With HSE, we obtain for V-doped monoclinic Hf$_{0.5}$Zr$_{0.5}$O$_2$ (P21/c) with 12.5% of cation sites doped and charge-compensating cation vacancies on 3.12% of cation sites (fully relaxed, single Zr$_{14}$Hf$_{13}$V$_4$O$_{64}$ SQS) a mean static k value at fixed strain of 20.6, a lowest principal static dielectric constant at constant strain of 17.1, an intermediate principal static dielectric constant at constant strain of 21.4 and a largest principal low-frequency dielectric constant, clamped (fixed strain) of 23.5.

Calculations on tetragonal (P42/nmc) HfO2 with In on 6.25% of the cation sites and Nb on 6.25% of the cation sites (stress-free, one quasi-random Hf28In2Nb2O64 cell) with DFT-LDA (remark: the same calculation in r2SCAN+rVV10 missed its lab check; the tetragonal cell is distorted, and is tetragonal only on average) yield a mean static k value at fixed strain of 36.0, a lowest principal static dielectric constant at constant strain of 19.2, an intermediate principal static dielectric constant at constant strain of 41.6 and a largest principal low-frequency dielectric constant, clamped (fixed strain) of 47.1.

Calculations on polar orthorhombic (Pca21) ZrO2 with Ce on 6.25% of the cation sites ((001) film at -2% biaxial strain, one quasi-random Zr30Ce2O64 cell) with GGA-PBEsol (remark: not checked against measurements) yield a mean static k value at fixed strain of 26.1, a low-frequency dielectric constant along the growth direction at constant strain of 28.9, a one third of the trace of the optical dielectric tensor of 5.68, an ε$_a$ at fixed strain (static, long axis) of 22.2, a low-frequency dielectric constant along [010], clamped cell of 27.2 and an ε$_{33}$^S (static, polar axis c) of 28.9.

With r2SCAN+rVV10, we obtain for P42/nmc tetragonal HfO$_2$:N (3.12% of anion sites) with charge-compensating V_O (1.56% of O sites) (variable-cell relaxation to zero stress, Hf$_{32}$O$_{61}$N$_2$ supercell) (remark: this method missed its lab check; the tetragonal cell is distorted, and is tetragonal only on average; linear only in small fields; the atoms moved further after the cell was relaxed, which leaves some stress) a mean static k value at fixed strain of 49.0, a lowest principal static dielectric constant at constant strain of 18.7, an intermediate principal static dielectric constant at constant strain of 44.6 and a largest principal low-frequency dielectric constant, clamped (fixed strain) of 83.5.

Calculations on the noncentrosymmetric orthorhombic Pca2₁ polymorph of ZrO$_2$ ((011) thin film under +3% biaxial strain) with GGA-PBEsol (remark: not checked against measurements) yield a mean static k value at fixed strain of 30.6, a low-frequency dielectric constant along the growth direction at constant strain of 31.6, a one third of the trace of the optical dielectric tensor of 5.49, an ε$_a$ at fixed strain (static, long axis) of 24.4, a low-frequency dielectric constant along [010], clamped cell of 33.2 and an ε$_{33}$^S (static, polar axis c) of 34.2.

With DFT-LDA, we obtain for a coherent, periodic (001) multilayer of perovskite-phase SrTiO$_3$ and LaAlO$_3$ (2 and 2 cation planes in turn, stress-free, space group P4bm, pseudocubic axes a ≤ b, single domain at 0 K and fixed strain) (remark: the same calculation in r2SCAN+rVV10 missed its lab check; omits the quantum motion that keeps real SrTiO3 non-polar) an average static dielectric constant of 50.8, a static ε$_r$ normal to the layers of 30.2, a static κ along the a axis of 61.1, a static κ along the b axis of 61.1 and a total (ionic + electronic) dielectric constant in the c direction of 30.2.

Calculations on perovskite SrHfO$_3$ with 6 Sr replaced by Ba in a supercell of 8 formula units (one quasi-random cell, stress-free, space group Pmma, pseudocubic axes a ≤ b ≤ c, single domain at 0 K and fixed strain) with DFT-LDA (remark: the same calculation in r2SCAN+rVV10 missed its lab check; its symmetry isn't settled) yield an average static dielectric constant of 38.5, a static κ along the a axis of 40.7, a static κ along the b axis of 41.5 and a total (ionic + electronic) dielectric constant in the c direction of 33.4.

Calculations on Sn-doped monoclinic HfO$_2$ (P21/c) with 3.12% of cation sites doped and uncompensated O vacancies on 3.12% of O sites (fully relaxed, single Hf$_{31}$SnO$_{62}$ SQS) with r2SCAN+rVV10 (remark: not checked against measurements) yield a mean static k value at fixed strain of 17.6, a one third of the trace of the optical dielectric tensor of 4.80, a lowest principal static dielectric constant at constant strain of 14.7, an intermediate principal static dielectric constant at constant strain of 18.4 and a largest principal low-frequency dielectric constant, clamped (fixed strain) of 19.7.

With GGA-PBEsol, we obtain for monoclinic HfO$_2$ of space group P21/c doped with La (6.25% of cation sites) and Y (6.25% of cation sites), compensated by vacancies on 3.12% of O sites (fully relaxed, single Hf$_{28}$La$_2$Y$_2$O$_{62}$ SQS) a mean static k value at fixed strain of 19.4, a lowest principal static dielectric constant at constant strain of 16.7, an intermediate principal static dielectric constant at constant strain of 20.2 and a largest principal low-frequency dielectric constant, clamped (fixed strain) of 21.4.

With DFT-LDA, we obtain for Si-doped tetragonal HfO$_2$ (P42/nmc) with 6.25% of the cation sites substituted (polar-phase (001) in-plane lattice, ε$_∥$ = +2%, this phase in its lowest-energy epitaxial orientation, single quasirandom Hf$_{30}$Si$_2$O$_{64}$ supercell) (remark: the same calculation in r2SCAN+rVV10 missed its lab check; the tetragonal cell is distorted, and is tetragonal only on average) a mean static k value at fixed strain of 21.1, a static permittivity normal to the film at fixed strain, with its fourfold axis in the film's plane of 23.4, a lowest principal static dielectric constant at constant strain of 17.8, an intermediate principal static dielectric constant at constant strain of 21.5 and a largest principal low-frequency dielectric constant, clamped (fixed strain) of 24.0.

With DFT-LDA, we obtain for rutile TiO2 with 2 Al for Ti and 1 O vacancy in 16 formula units (lowest arrangement found, stress-free, space group Fmm2, the ideal rutile cell's axes a ≤ b, single domain at 0 K and fixed strain) (remark: the same calculation in r2SCAN+rVV10 missed its lab check; functionals disagree over twofold along one direction; functionals disagree on whether it's polar; the cell is polar, so this may be a frozen ferroelectric's response; undoped rutile TiO2 comes out much too soft) an average static dielectric constant of 200, a static κ along the a axis of 81.2, a static κ along the b axis of 81.2 and a total (ionic + electronic) dielectric constant in the c direction of 438.

With HSE, we obtain for monoclinic (P21/c) HfO2 with Al on 6.25% of the cation sites and compensating vacancies on 1.56% of the O sites (stress-free, one quasi-random Hf30Al2O63 cell) a mean static k value at fixed strain of 16.7, a lowest principal static dielectric constant at constant strain of 14.3, an intermediate principal static dielectric constant at constant strain of 17.1 and a largest principal low-frequency dielectric constant, clamped (fixed strain) of 18.7.